Simulation summary

Hf$_{2}$Zn in I4/mmm, at the r2SCAN equilibrium geometry by r²SCAN + spin-orbit coupling → average carrier speed at the Fermi level 4.71 ×10⁵ m/s